According to HSE, a H–Mg defect pair (Hᵢ–Mg_Hf) in HfZrO₄ [Pc] (net magnetization 1 μB (q = +2), 0 μB (q = +1), metastable geometry for q = +1) has a mass-weighted displacement ΔQ between the charge states (+2/+1) of 3.03 amu^½ Å and a largest displacement of an atom between the charge states (+2/+1) of 0.23 Å.